First-principles data

| Crystal | Space group | System | Theory | Energy gap from paramagnetic DMFT [eV] | DMFT mass renormalization | DMFT-calculated electronic heat capacity coefficient per f.u. [mJ/(mol K²)] | Largest PM-state long-lived site magnetic moment along one axis calculated with DMFT [Bohr magnetons] | Largest equal-time local moment along one axis in DMFT [Bohr magnetons] |
|---|---|---|---|---|---|---|---|---|
| YFeSi | Pnma | double counting: fixed, bands: pbesol, kelvin: 600 | PBEsol+DMFT at 600 K with a fixed double counting, paramagnetic | 0.0 | 2.49 | 30.9 | 1.32 | 2.13 |